{"formula": "rock-salt zirconium(III) nitride", "case": "(001) slab, film thickness 6.9 Å", "xc": "optB88-vdW", "remark": "doubtful: it includes the strain energy of another functional's geometry", "surface energy [J/m²]": 1.73}
{"formula": "MoN2V", "sg": "P-3m1", "case": "(10-10) slab, film thickness 9.6 Å", "xc": "PET-MAD-S 1.6 (machine-learned potential)", "surface energy [J/m²]": 2.15}
{"formula": "AuCuInSb", "sg": "P3m1", "case": "(11-20) slab, film thickness 6.5 Å", "xc": "GGA-PBEsol", "remark": "doubtful: it includes the strain energy of another functional's geometry", "surface energy [J/m²]": 0.99}
{"formula": "CaF2-type cobalt disilicide", "case": "(110) slab, film thickness 9.4 Å", "xc": "GGA-PBEsol", "surface energy [J/m²]": 1.99}